Compound  Symmetry  System  Method  Remark  Result  lab value
NaK₃S₂  No. 227  -  LDA  -  average electron effective mass 0.30 m_e  -
RbScCuN₂  No. 115  -  SevenNet-0 (machine-learned potential)  -  volume 18.8 Å³/atom  -
Ce₃In  No. 221  -  PET-OMat-S (machine-learned potential)  -  volume 28.3 Å³/atom  -
YInH₆O₆  No. 174  -  PBEsol  -  formation energy -1.62 eV/atom  -
Rb2KInF6  Fm-3m  -  HSEsol  -  theoretical lowest direct band-gap energy E_dir 7.659 eV  -
Si (silicon)  -  -  HSE06  -  theoretical E_gap 1.17 eV  band gap 1.1 eV (crystalline)
In6N5P  P3m1  -  PET-MAD-S 1.6 (machine-learned potential)  -  incompressibility 120 GPa  -
ScYO3  R32  -  HSE06  -  theoretical lowest direct band-gap energy E_dir 6.204 eV  -
WMoS₂Se₂  No. 187  -  GFN1-xTB (tight binding)  doubtful: it relaxed to a cell whose proportions differ from the given one's by over 8%  elastic constant C13 10.72 GPa; elastic constant C33 90.43 GPa; elastic constant C44 11.96 GPa  -
MgZn₅O₆  No. 156  -1% biaxial strain parallel to (0001)  PBEsol  doubtful: the differences between the cells may be largely numerical noise or rounding  average electron effective mass 0.17 m_e  -
Co₃Pd₂Ge₂Si₃  No. 65  under 4 GPa pressure  rev-vdW-DF2  -  electronic density of states near the Fermi level (within about 0.2 eV) 0.529 states/eV per atom  -
Ag₂GeS₃  No. 9  -  r2SCAN+rVV10  -  average electron effective mass 0.14 m_e  -